DFT results

At the DFT-r2SCAN level, an In atom (with a share of the trapped electrons; neighbours O at 2.14, 2.28, 2.29, 2.37 and 2.50 Å; nearest metal Zn at 2.75 Å; 2.65 Å from the defect) at interstitial H (charge -1; as a hydroxyl; nearest metals Zn at 2.4 Å, Ga at 2.4 Å, Ga at 2.5 Å, In at 2.7 Å and Zn at 2.7 Å) in amorphous InGaZnO4 (cooled at 270 K/ps) (remark: a learned potential made the glass; the structure isn't a minimum in HSE06; it may ionize in a larger cell; metals trap two of the electrons, and in HSE06 such forms are almost never as stable as charge +1) shows a s-electron gain inside the atomic sphere vs. the same atom with no defect of 0.17.
According to r2SCAN ΔSCF on r2SCAN+rVV10 geometries, a Hf atom (bonded to O and 11 C, and to O of the surface) of intact adsorbed Hf(MeCp)2Me(OMe) on dried amorphous SiO2, with strained, exposed Si and 1.4 free OH per nm² (coverage 0.69 per nm²) (remark: its lab check passed, but had no case like this; one small patch, and a learned potential made the glass; the surface is metastable, as it has a lower form; its calibration, in a metal, may not carry over; less sure for a transition metal in a compound) has a Hf 4f7/2 core-level binding energy (CLBE, from the surface's pre-adsorption vacuum level, aligned to one measured peak) of 21.31 eV.